When monoclinic RbAgCuF6 (space group No. 5) is calculated with HSE, the calculated band-gap energy is 2.54 eV.

When orthorhombic ZrAgZnIn (space group No. 47) is calculated with r²SCAN (remark: metallic, and in good metals electrons carry most of the heat), the Pugh's ratio B/G is 2.62, the longitudinal wave speed c_L is 4.28 km/s, the v_t is 2.15 km/s, the mean sound velocity v_m is 2.41 km/s, the Debye temp. is 269 K and the theoretical minimum κ_L is 0.67 W/m·K.

We ran r²SCAN on orthorhombic ScNi4Si (space group No. 65) and found that its R at λ = 450 nm is 52 %, its R at λ = 550 nm is 58 %, its R at λ = 633 nm is 61 % and its R at λ = 650 nm is 62 %.

When trigonal Cs2GdScSe4 (space group No. 164) is calculated with r2SCAN+rVV10 shifted to the HSE06 gap, the static refractive index n(0) is 2.37, the high-frequency dielectric constant is 5.60, the index of refraction n for 589 nm light is 2.56, the long-wavelength birefringence is 0.098, the 589 nm birefringence is 0.157 and the direct-transition absorption onset at α = 1 × 10⁴ cm⁻¹ is 2.97 eV.

We ran r²SCAN on La2Pt9In (space group Cmmm) and found that its spectral width of the indefinite-permittivity range is 0.00 eV and its mean interband ε″ (800–2500 nm) is 47.

When monoclinic SeS2 (space group No. 5) is calculated with r2SCAN+rVV10, the mean atoms-in-molecules (AIM) charge on Se is 0.25 e and the mean atoms-in-molecules (AIM) charge on S is -0.12 e.

When Ba2PdS3 (space group Immm) is calculated with r2SCAN+rVV10, the free-carrier plasma energy without interband screening is 1.45 eV, the unscreened plasma energy (minimum over polarisation directions) is 0.44 eV, the lowest plasmon energy is 11.22 eV, the interband transition threshold is 0.56 eV, the solar absorptance α_s (opaque) is 77 % and the daylight transmission at 10 nm thickness is 73 %.

When monoclinic PdRuTe4 (space group No. 14) is calculated with r²SCAN, the R at λ = 450 nm is 47 %, the R at λ = 550 nm is 47 %, the R at λ = 633 nm is 48 % and the R at λ = 650 nm is 48 %.

When La4MgZn2Ga (space group R-3m) is calculated with r²SCAN, the principal EFG component V_zz at the Mg site is -0.25 ×10²¹ V/m², the asymmetry parameter η of the Mg EFG tensor is 0.00, the Mg quadrupolar coupling constant C_Q (absolute value) is 1.19 MHz, the highest zero-field quadrupole resonance frequency of the Mg nuclei is 0.357 MHz, the principal EFG component V_zz at the Zn site is 0.38 ×10²¹ V/m² and the asymmetry parameter η of the Zn EFG tensor is 0.00.

We ran r2SCAN+rVV10 on LiPu2Cl8 (space group C2/m) and found that its absolute value of the spin moment μ_S at the Pu site (SOC included) is 4.12 μ_B and its net spin moment with SOC is 8.69 μB per formula unit.

When monoclinic Hf3TiN (space group No. 12) is calculated with r²SCAN, the atomic volume is 17.6 Å^3/atom.

We ran r²SCAN on hexagonal BaLa2Zn6 (space group No. 191) and found that its 5p-projected electron count per Ba site in the occupied bands is 6.0, its band center ε_5p − E_F of occupied Ba states is -13.60 eV, its 5d-projected electron count per La site in the occupied bands is 2.8, its band center ε_5d − E_F of occupied La states is -1.76 eV, its 4f-projected electron count per La site in the occupied bands is 0.2 and its band center ε_4f − E_F of occupied La states is -1.05 eV.

We ran r²SCAN on Ni3PtZn4 (space group Pmmm) and found that its ε_1 at 633 nm is -7.0 and its imaginary part of the dielectric function at 633 nm is 16.

When triclinic KMnPO4 (space group No. 2) is calculated with r2SCAN+U, the maximum spin moment within an atomic sphere is 4.12 μ_B.

When tetragonal Ti2AuGa2 (space group No. 127) is calculated with r²SCAN, the B_0 is 135 GPa.

We ran r²SCAN on ScMgGe (space group P-62m) and found that its maximum ρλ over the transport axes is 56.8 ×10⁻¹⁶ Ω m² and its current spin polarization is 38 %.

When tetragonal Co8Zn (space group No. 139) is calculated with r²SCAN, the mean atoms-in-molecules (AIM) charge on Co is -0.01 e and the mean atoms-in-molecules (AIM) charge on Zn is 0.11 e.

When rhombohedral Y3BiS6 (space group No. 148) is calculated with r2SCAN+rVV10 shifted to the HSE06 gap, the n_⊥c (λ = 589 nm) is 2.77 and the refractive index along the c axis at 589 nm is 2.72.

When monoclinic BaPt3Ge2 (space group No. 12) is calculated with r²SCAN, the 4p-projected electron count per Ge site in the occupied bands is 3.0 and the band center ε_4p − E_F of occupied Ge states is -4.06 eV.

We ran r²SCAN on hexagonal Y5In3 (space group No. 193) and found that its density of electronic states at ε_F is 1.19 per eV per atom.

When tetragonal Co4ZnGa5 (space group No. 123) is calculated with r²SCAN, the maximum ρλ over the transport axes is 48.1 ×10⁻¹⁶ Ω m².

When TiNbCo (space group Cmcm) is calculated with r²SCAN, the on-site magnetic moment m_Ti is -0.25 μ_B, the on-site magnetic moment m_Nb is -0.05 μ_B and the on-site magnetic moment m_Co is 1.49 μ_B.

When rhombohedral Pb3VBr8 (space group No. 166) is calculated with r2SCAN+U+rVV10, the atomic volume is 33.3 Å^3/atom.

We ran r²SCAN on rhombohedral SrPd4Zn2Al (space group No. 166) and found that its maximum ρλ over the transport axes is 26.4 ×10⁻¹⁶ Ω m².